Computed values

With DFT (PBEsol), we obtain for monoclinic Cd2Zn8TeS5Se4 (Pm) (remark: doubtful: it includes the strain energy of another functional's geometry) an enthalpy of mixing ΔH_mix from the Cm end members CdZn4S3Se2 and CdZn4Te3Se2 of 2.053 meV per atom.